compound; case; theory; Bader charge of O (ground state) [e]; Bader charge of O (with the core hole, counting its charge) [e]; adsorbate's gain of Bader electrons with the core hole (which overstates the charge transfer)
pristine TiN (100) facet; O atom (bonded to N, and to Ti of the surface) of intact adsorbed NO, coverage 0.86 per nm²; r²SCAN on r²SCAN+rVV10 geometries; -0.70; -0.51; 0.81